Calculations on Mg8Cd4Zn4TeS15 (Cm) with r2SCANh yield an E_form of -1.26 eV/atom.
Calculations on a (010) slab of orthorhombic Fe5Pd intermetallic (#65) with r2SCAN meta-GGA yield a γ_surf of 2.03 J/m².
With r2SCAN+U, we obtain for the (121) surface of Y16TaMo15O48 (P-1) (remark: may be polar) a γ_surf of 1.45 J/m².
Calculations on tetragonal Mg5Rh3 intermetallic (#139) with r2SCAN meta-GGA yield a magnetization M of 0.00 μ_B/atom.
With r2SCAN meta-GGA, we obtain for orthorhombic tantalum gallium carbide (Ta3GaC) (#63) an atomic volume of 14.6 Å^3/atom.
With r2SCAN+rVV10, we obtain for Li4CrO5 (C2/c) a K0 of 84 GPa.
With r2SCAN meta-GGA, we obtain for La3AsO6 (Cmc21) an E_form of -3.13 eV/atom.
With r2SCAN+rVV10, against HSE06's band edges, we obtain for a Ge-on-Bi substitution in orthorhombic Ba3ScBi3 intermetallic (#64) an acceptor ionisation energy (EA − EV) of 0.26 eV and an ionization energy of the deepest defect level, measured from the nearer band edge of 0.26 eV.
With r2SCAN meta-GGA, we obtain for a (-111) slab of triclinic W11Al4 intermetallic (#2) a γ_surf of 3.05 J/m².
With r2SCAN meta-GGA, we obtain for trigonal scandium titanium nitride (Sc2TiN3) (#164) a magnetization M of 0.00 μ_B/atom.
Calculations on a (0001) slab of rhombohedral Ru4Rh5 intermetallic (#166) (slab: large) with RPBE yield a H adsorption energy (RPBE) of -0.393 eV.
With r2SCAN+rVV10, we obtain for tetragonal lithium tin telluride (LiSn4Te5) (#139) a D_calc of 6.17 g/cm^3, a decomposition energy ΔEd (compound minus competing phases) of 23 meV per atom, an atomisation energy per atom of 3.18 eV/atom and a density of states at the Fermi energy of 0.44 per eV per atom.
With r2SCAN meta-GGA, we obtain for hexagonal MoNi5 intermetallic (#189) (remark: the magnetic order is undecided) a largest atom-resolved magnetic moment of 0.21 Bohr magnetons, a volume magnetization μ0M of 0.12 T, an absolute spin polarisation at the Fermi level of 21 % and an energy of the lowest non-ferromagnetic order relative to the ferromagnetic state of 1 meV per magnetic atom.
With r2SCAN meta-GGA, we obtain for ZnAlON (Pmc21) an E_form of -1.70 eV/atom.
Calculations on tetragonal RuBe8Sn3Si4P16 (#82) with r2SCAN meta-GGA yield a magnetization M of 0.00 μ_B/atom.
Calculations on Sm2BiO2 (I4/mmm) with r2SCAN+rVV10 yield a D_calc of 8.50 g/cm^3, a decomposition energy ΔEd (compound minus competing phases) of -99 meV per atom and a density of states at the Fermi energy of 0.13 per eV per atom.
With r2SCAN+U, we obtain for murdochite-type Ni6MnO8 (Fm-3m) (remark: the magnetic order is undecided) a magnetization M of 0.20 μ_B/atom.
Calculations on a (20-1) slab of monoclinic bismuth tungstate (#12) with band alignment in G0W0 (on r2SCAN's bands) yield a quasiparticle ionisation energy (IE) from G_0W_0 of 7.73 eV and a depth of the G0W0 conduction band minimum below the vacuum level at the most stable surface of 4.46 eV.
Calculations on cubic titanium germanide (TiGe53) (#216) with r2SCAN meta-GGA yield a G-modulus of 49 GPa and a Young's modulus of 120 GPa.
Calculations on a neutral Ho monovacancy in orthorhombic holmium platinum silicide (HoPt2Si) (#62) (Ho-rich) with r2SCAN meta-GGA yield an E_f of 4.12 eV.
With r2SCAN+rVV10, we obtain for a (10-10) slab of rhombohedral strontium cobalt oxide (Sr4CoO6) (#167) (without spin polarization) a γ_surf of 1.35 J/m².
With r2SCAN+U, we obtain for CrHf2O6 (P-1) a D_calc of 8.78 g/cm^3 and a decomposition energy ΔEd (compound minus competing phases) of 136 meV per atom.
With r2SCAN meta-GGA, we obtain for a He interstitial defect in double perovskite Gd2MgIrO6 (remark: in a cell of 20 atoms) a binding energy of a single interstitial He atom of -1.85 eV and a lattice volume expansion due to a single helium interstitial of 3.7 Å3.
With r2SCAN0, we obtain for orthorhombic barium strontium lutetium oxide (Ba24Sr11LuO36) (#47) an atomic volume of 19.4 Å^3/atom.
Calculations on a (001) slab of monoclinic titanium tritelluride (#11) with rev-vdW-DF2 yield a workfunction of 4.91 eV.
Calculations on a (102) slab of stannite Cu2ZnGeTe4 with r2SCAN meta-GGA yield a γ_surf of 0.39 J/m².
Calculations on orthorhombic Ca3Ag2Ga9 intermetallic (#59) with r2SCAN meta-GGA yield an atomic volume of 19.3 Å^3/atom.
Calculations on a F interstitial defect in hexagonal chromium dinitride (#194) with r2SCAN meta-GGA yield a binding energy of a single interstitial F atom of -4.75 eV, a lattice volume expansion due to a single fluorine interstitial of 15.7 Å3 and a Δμ_tot of the cell upon incorporation of a single F atom of 1 Bohr magnetons.
With r2SCAN meta-GGA, we obtain for Fe3GaSi2 (P6/mmm) a largest atom-resolved magnetic moment of 2.02 Bohr magnetons, a volume magnetization μ0M of 0.00 T, an absolute spin polarisation at the Fermi level of 0.00 % and an energy of the lowest non-ferromagnetic order relative to the ferromagnetic state of -45 meV per magnetic atom.
Calculations on a neutral Sr monovacancy in orthorhombic SrAg intermetallic (#62) with r2SCAN meta-GGA yield a change in total cell magnetization due to one vacancy of 0.00 Bohr magnetons.
Calculations on a Bi-on-Te substitution in monoclinic cadmium zinc telluride (Cd2ZnTe3) (#9) with the study of a defect (r2SCAN+rVV10, against HSE06's band edges) yield a defect formation energy at mid-gap under the most favorable growth conditions of 0.89 eV and a formation energy of the defect on its preferred site (Fermi level at midgap, most favourable chemical potentials) of 0.83 eV.
With HSE06, as a correction to r2SCAN+rVV10, we obtain for a (11-1) slab of monoclinic yttrium indium nitride (YIn3N4) (#8) (remark: from the mean of two faces 1.9 eV apart) an ionisation energy (IE) of the most stable crystal face calculated with HSE06 of 5.15 eV and an E_vac − EC (HSE06) of 3.81 eV.